First-principles data

We ran r2SCAN meta-GGA on K$_{\mathrm{i}}$ diffusion in rhombohedral perovskite LaAlO$_{3}$ (path: the lowest for long-range travel, charge +1) (remark: rough, as the host's stress is far from linear; a rival form or path lies close; not checked against measurements) and found that its migration volume (positive if pressure raises the barrier) is 5.0 Å3, its biaxial strain sensitivity of the activation energy for migration, (001) plane, tension positive is -91 meV/%, its lowest (signed) strain coefficient of the migration energy among orientations, under uniaxial tension along [100] is -217 meV/% and its (∂E$_{m}$/∂ε)_max over orientations, uniaxial stress along [100], tension positive is 98 meV/%. We ran r2SCAN meta-GGA on migration of the Zn$_{\mathrm{Al}}$–V$_{\mathrm{Al}}$ pair in theta-Al$_{2}$O$_{3}$ (path: the lowest for long-range travel along one line, charge -4) (remark: the pair may not be bound; a rival form or path lies close; not checked against measurements) and found that its migration volume (positive if pressure raises the barrier) is 12.1 Å3, its biaxial strain sensitivity of the activation energy for migration, (001) plane, tension positive is -289 meV/% and its strain sensitivity of the diffusion (migration) barrier, ∂E$_{m}$/∂ε, uniaxial stress along [100], tension positive is 39 meV/%. When La migration by the interstitial mechanism in cubic Sc2O3 (space group Ia-3) (path: the lowest for long-range travel, charge +3) is calculated with GGA-PBEsol (remark: a rival form or path lies close; not checked against measurements), the migration volume (positive if pressure raises the barrier) is 6.6 Å3, the strain derivative of the migration barrier for biaxial strain in the (001) plane (tensile positive), minimum over orientations is -154 meV/%, the strain derivative of the migration barrier for biaxial strain in the (001) plane (tensile positive), maximum over orientations is -40 meV/%, the lowest (signed) strain coefficient of the migration energy among orientations, under uniaxial tension along [110] is -75 meV/% and the (∂E$_{m}$/∂ε)_max over orientations, uniaxial stress along [110], tension positive is 21 meV/%. When Pd$_{\mathrm{i}}$ diffusion in ZrSiO$_{4}$ (space group I4$_{1}$/amd, #141) (path: the lowest for long-range travel along one line, charge 0) is calculated with HSE06 hybrid DFT (remark: a rival form or path lies close; not checked against measurements), the migration volume (positive if pressure raises the barrier) is -0.3 Å3, the biaxial strain sensitivity of the activation energy for migration, (001) plane, tension positive is 3 meV/% and the strain sensitivity of the diffusion (migration) barrier, ∂E$_{m}$/∂ε, uniaxial stress along [100], tension positive is 2 meV/%. When migration of the As$_{\mathrm{Si}}$–V$_{\mathrm{Si}}$ pair in beta-SiC (path: the lowest for long-range travel, charge 0) is calculated with r2SCAN meta-GGA (remark: a rival form or path lies close; not checked against measurements), the migration volume (positive if pressure raises the barrier) is 9.7 Å3, the strain derivative of the migration barrier for biaxial strain in the (001) plane (tensile positive), minimum over orientations is -279 meV/%, the strain derivative of the migration barrier for biaxial strain in the (001) plane (tensile positive), maximum over orientations is -18 meV/%, the lowest (signed) strain coefficient of the migration energy among orientations, under uniaxial tension along [110] is -149 meV/% and the (∂E$_{m}$/∂ε)_max over orientations, uniaxial stress along [110], tension positive is 63 meV/%. When Au$_{\mathrm{i}}$ diffusion in alpha-quartz GeO$_{2}$ (space group P3$_{1}$21, #152) (path: the lowest for long-range travel along one line, charge +1) is calculated with r2SCAN meta-GGA (remark: a rival form or path lies close; not checked against measurements), the migration volume (positive if pressure raises the barrier) is 4.2 Å3, the biaxial strain sensitivity of the activation energy for migration, (001) plane, tension positive is -23 meV/%, the lowest (signed) strain coefficient of the migration energy among orientations, under uniaxial tension along [100] is -52 meV/% and the (∂E$_{m}$/∂ε)_max over orientations, uniaxial stress along [100], tension positive is 30 meV/%. When migration of the Sc$_{\mathrm{Ga}}$–V$_{\mathrm{Ga}}$ pair in zinc-blende GaP (path: the lowest for long-range travel, charge -3) is calculated with HSE06 hybrid DFT (remark: a rival form or path lies close; not checked against measurements), the migration volume (positive if pressure raises the barrier) is -1.5 Å3, the strain derivative of the migration barrier for biaxial strain in the (001) plane (tensile positive), minimum over orientations is -43 meV/%, the strain derivative of the migration barrier for biaxial strain in the (001) plane (tensile positive), maximum over orientations is 88 meV/%, the lowest (signed) strain coefficient of the migration energy among orientations, under uniaxial tension along [110] is -29 meV/% and the (∂E$_{m}$/∂ε)_max over orientations, uniaxial stress along [110], tension positive is 80 meV/%. When Mo$_{\mathrm{i}}$ diffusion in wurtzite GaN (path: the lowest for long-range travel within one plane, charge +2) is calculated with r2SCAN meta-GGA (remark: a rival form or path lies close; not checked against measurements), the migration volume (positive if pressure raises the barrier) is 4.8 Å3. When Hf migration by the interstitial mechanism in monoclinic ZrO2 (space group P21/c) (path: the lowest for long-range travel along one line, charge +2) is calculated with GGA-PBEsol (remark: a rival form or path lies close; not checked against measurements), the migration volume (positive if pressure raises the barrier) is 5.5 Å3, the biaxial strain sensitivity of the activation energy for migration, (001) plane, tension positive is -47 meV/% and the strain sensitivity of the diffusion (migration) barrier, ∂E$_{m}$/∂ε, uniaxial stress along [100], tension positive is 62 meV/%. When migration of the Zn$_{\mathrm{Ga}}$–V$_{\mathrm{Ga}}$ pair in zinc-blende GaAs (path: the lowest for long-range travel, charge -4) is calculated with r2SCAN meta-GGA (remark: the pair may not be bound; a rival form or path lies close; this method missed its lab check), the migration volume (positive if pressure raises the barrier) is 0.4 Å3, the strain derivative of the migration barrier for biaxial strain in the (001) plane (tensile positive), minimum over orientations is -55 meV/%, the strain derivative of the migration barrier for biaxial strain in the (001) plane (tensile positive), maximum over orientations is 83 meV/%, the lowest (signed) strain coefficient of the migration energy among orientations, under uniaxial tension along [110] is -32 meV/% and the (∂E$_{m}$/∂ε)_max over orientations, uniaxial stress along [110], tension positive is 61 meV/%. We ran GGA-PBEsol on Ti migration by the vacancy mechanism in zinc-blende ZnS (space group F-43m) (path: the lowest for long-range travel, on Zn's site, paired with a vacancy of Zn, charge 0) (remark: a rival form or path lies close; not checked against measurements) and found that its migration volume (positive if pressure raises the barrier) is 3.2 Å3, its strain derivative of the migration barrier for biaxial strain in the (001) plane (tensile positive), minimum over orientations is -39 meV/%, its strain derivative of the migration barrier for biaxial strain in the (001) plane (tensile positive), maximum over orientations is 41 meV/%, its lowest (signed) strain coefficient of the migration energy among orientations, under uniaxial tension along [110] is -22 meV/% and its (∂E$_{m}$/∂ε)_max over orientations, uniaxial stress along [110], tension positive is 44 meV/%. We ran GGA-PBEsol on migration of the Pd$_{\mathrm{Co}}$–V$_{\mathrm{Co}}$ pair in hcp Co (space group P6$_{3}$/mmc, #194) (path: the lowest for long-range travel) (remark: a rival form or path lies close; the same calculation in RPBE missed its lab check) and found that its migration volume (positive if pressure raises the barrier) is 1.6 Å3, its biaxial strain sensitivity of the activation energy for migration, (001) plane, tension positive is -22 meV/%, its lowest (signed) strain coefficient of the migration energy among orientations, under uniaxial tension along [100] is -44 meV/% and its (∂E$_{m}$/∂ε)_max over orientations, uniaxial stress along [100], tension positive is 53 meV/%. When Zn migration by the interstitial mechanism in zinc-blende AlAs (space group F-43m) (path: the lowest for long-range travel, charge 0) is calculated with GGA-PBEsol (remark: a rival form or path lies close; not checked against measurements), the migration volume (positive if pressure raises the barrier) is 2.9 Å3, the biaxial strain sensitivity of the activation energy for migration, (001) plane, tension positive is -13 meV/%, the lowest (signed) strain coefficient of the migration energy among orientations, under uniaxial tension along [110] is -45 meV/% and the (∂E$_{m}$/∂ε)_max over orientations, uniaxial stress along [110], tension positive is 32 meV/%.